Simulation summary

At the r²SCAN+rVV10 level, CoHf2Se6 in C2/m shows a volume of 21.9 Å^3/atom.
According to r2SCAN, LiV2Cr2Co2B12 in Immm has a net magnetic moment μ of 0.00 Bohr magnetons per atom.
At the r²SCAN+U level, In2Cr2O7 in C2/m shows a shear modulus μ of 51 GPa and a Young's modulus E of 137 GPa.
At the r2SCAN level, MnFe3Al8 in P4/mmm shows a volume of 12.8 Å^3/atom.
According to r2SCAN, Au2AgGa in Pmc21 has a volume of 17.7 Å^3/atom.
According to r2SCAN, LaMnGa in P4/nmm has a crystallographic density Dx of 6.17 g/cm3, a decomposition energy ΔEd (compound minus competing phases) of -7 meV atom⁻¹, an atomisation energy per atom of 3.80 eV atom⁻¹ and a Fermi-level density of states of 0.42 per eV per atom.
According to r2SCAN, Tl3LuCd4Zn6Mn2Sc2S18 in R-3m has a volume of 22.5 Å^3/atom.
According to r²SCAN+rVV10, La2FeS4 in Pbam has a crystallographic density Dx of 4.67 g/cm3, a decomposition energy ΔEd (compound minus competing phases) of 127 meV atom⁻¹ and an atomisation energy per atom of 5.51 eV atom⁻¹. In experiments on La2FeS4 (monoclinic superstructure), the density is 4.98 g/cm³ (X-ray density, X-ray diffraction).
According to r2SCAN, Er2Y2Fe2NiCuC4 in P-4m2 (remark: 4f moments left out) has a net magnetic moment μ of 0.00 Bohr magnetons per atom.
According to r2SCAN, Nb2Mn4Al3C3 in Cmcm has a bulk modulus B0 of 145 GPa.
According to r2SCAN, the (10-10) surface of BeV2O6 in P3212 has a surface energy of 0.53 J/m2.
At the r²SCAN+rVV10 level, RuO3 in Pm-3m shows a heat of formation of -0.75 eV atom⁻¹.
At the r²SCAN+rVV10 level, Sc2SnSe5 in C2/m shows a crystallographic density Dx of 4.94 g/cm3 and an atomisation energy per atom of 4.48 eV atom⁻¹.
At the r2SCAN level, Lu2MoN4 in Pnma (non-spin-polarized) shows a heat of formation of -1.43 eV atom⁻¹.
According to r2SCAN, MnFeAs in P-62m has a max. atomic moment of 3.74 μB, a magnetization of 0.00 T, an absolute spin polarisation at the Fermi level of 0.00 % and an energy advantage of parallel spin alignment over the best alternative arrangement of -5 meV per magnetic atom. Measurements on MnFeAs (P4/nmm) find an ordered moment of 3.6 μB (for Mn, neutron diffraction).
At the r2SCAN level, SrLaCuN2 in Cmcm shows a heat of formation of -0.96 eV atom⁻¹.
At the r2SCAN level, V3Mn5NiGa3 in I-4m2 shows a volume of 13.5 Å^3/atom.
According to r²SCAN+U, Nb2VO5 in C2/m has a max. atomic moment of 1.85 μB, a magnetization of 0.00 T and an energy advantage of parallel spin alignment over the best alternative arrangement of -4 meV per magnetic atom.
According to r2SCAN, MnZrGeN3 in Pc has a volume of 12.0 Å^3/atom.
According to r²SCAN+rVV10, AuVSe3 in Pm (remark: the magnetic order is undecided) has a net magnetic moment μ of 0.20 Bohr magnetons per atom.
At the r2SCAN level, corundum-type In2O3(10-14) surface shows a surface energy of 1.51 J/m2.
At the r2SCAN level, Ti5V2MnC8 in I4/mmm shows a crystallographic density Dx of 5.31 g/cm3, a decomposition energy ΔEd (compound minus competing phases) of 69 meV atom⁻¹, an atomisation energy per atom of 6.76 eV atom⁻¹ and a Fermi-level density of states of 0.29 per eV per atom.
At the spin-polarised G0W0 from HSE06 level, Mg6Ni3Fe2O12 in C2/m (start: HSE06) shows a separation between the conduction band edge and the lowest unoccupied d level in G₀W₀ starting from HSE06 of 0.00 eV.
According to r²SCAN+rVV10, LaGa3O6 in Pna21 has a net magnetic moment μ of 0.00 Bohr magnetons per atom.
At the r²SCAN+rVV10 level, Ag2CdAt4 in I-42m shows a calculated Eg of 1.27 eV.
At the PBEsol level, LaFeGa2Al4 in P4/mmm shows a calculated Eg of 0.00 eV.
According to r²SCAN+rVV10, Ni2Sb2Se5 in P-3m1 has a max. atomic moment of 1.25 μB, a magnetization of 0.00 T, an absolute spin polarisation at the Fermi level of 0.00 % and an energy advantage of parallel spin alignment over the best alternative arrangement of -148 meV per magnetic atom.
At the r²SCAN+U level, double perovskite Ba2MnWO6 in Fm-3m shows a volume of 13.9 Å^3/atom.
According to r²SCAN+rVV10, Co2Zr2TaN5 in Cm has a heat of formation of -1.13 eV atom⁻¹.
At the r²SCAN+rVV10 level, Al3RhO6 in R3 shows a net magnetic moment μ of 0.00 Bohr magnetons per atom.
At the r2SCAN level, Sr2FeTi2N5 in Immm shows a heat of formation of -1.28 eV atom⁻¹.
At the r2SCAN level, V6ZnIn in P4/mmm shows a volume of 14.8 Å^3/atom.